DFT results

## LuCoPb (space group P6_3/mmc)
DFT-PBEsol results
V/N: 19.1 Å^3/atom

## Ga6NP5 (space group P3m1)
PET-OMat-S (machine-learned potential) results
softest optical mode frequency at q = 0 (negative if unstable): 49.13 cm^-1

## InScN2 (space group P-3m1)
r2SCAN+rVV10 results
remark: doubtful
harmonic mean of the directional hole effective masses: 0.301 m0

## Ti6W5Al (space group Immm)
TM results
average DOS within approximately ±0.4 eV of the Fermi level: 1.132 states/eV per atom

## Ti2Ru2CoCuAl2 (space group P-4m2), P-4m2 site ordering, fraction of unlike pairs = 33%
BLYP results
remark: doubtful: it includes the strain energy of another functional's geometry
energy relative to the P-4m2 ordering with 100% unlike pairs: -27.39 meV/atom

## Sc5PSe4 (space group I4/m), -0.8% strain applied along the [100] axis
DFT-r2SCAN results
average DOS within approximately ±0.2 eV of the Fermi level: 0.468 states/eV per atom
strain energy per atom: 0.621 meV/atom
tension-positive uniaxial stress: -1.150 GPa

## La2CrIr3P4 (space group P-4m2)
DFT-PBEsol results
average DOS within approximately ±0.2 eV of the Fermi level: 0.385 states/eV per atom
spin polarisation near the Fermi level: 12.06 %
largest local spin magnetic moment μ_spin: 2.186 μ_B

## Sc3Al (space group Pm-3m), on the lattice of Sc3Sn
SevenNet-0 (machine-learned potential) results
Voigt–Reuss–Hill shear modulus: 14.43 GPa
Young's modulus E in the Hill approximation: 39.52 GPa
elastic constant C11: 64.39 GPa
elastic constant C12: 43.41 GPa
elastic constant C44: 17.87 GPa
Poisson's ratio from the Hill-averaged bulk and shear moduli: 0.369

## NaZrPO5 (space group C2/c)
DFT-PBEsol results
V/N: 12.8 Å^3/atom

## Mn3Co3Ni2 (space group Immm), +2% biaxial strain in the (100) plane
DFT-HSE06 results
average DOS within approximately ±0.2 eV of the Fermi level: 0.472 states/eV per atom
spin polarisation near the Fermi level: -50.19 %
largest local spin magnetic moment μ_spin: 3.589 μ_B

## BaGe3O4 (space group P-62c), using the BaSn3O4 cell parameters
WC results
calculated smallest direct gap: 2.169 eV

## TiVO4 (space group Pmc2_1)
DFT-r2SCAN results
V/N: 11.0 Å^3/atom

## Cd4Zn2S3Te3 (space group Cm), (001) in-plane biaxial strain of -1%
PET-OMat-S (machine-learned potential) results
V/N: 28.3 Å^3/atom

## PdNi5Te6Se2 (space group R3m), (0001) in-plane biaxial strain of +1%
SevenNet-0 (machine-learned potential) results
strain energy per atom: 0.753 meV/atom
mean in-plane stress (negative in compression): 0.577 GPa

## Ni4Sn (space group R-3m)
TM results
calculated E_g: 0.00 eV

## Pb2Ge3C (space group P3m1)
DFT-PBEsol results
average DOS within approximately ±0.2 eV of the Fermi level: 0.204 states/eV per atom
Voigt–Reuss–Hill shear modulus: 24.91 GPa
Young's modulus E in the Hill approximation: 65.02 GPa
elastic constant C11: 92.46 GPa
elastic constant C12: 37.14 GPa
elastic constant C13: 34.77 GPa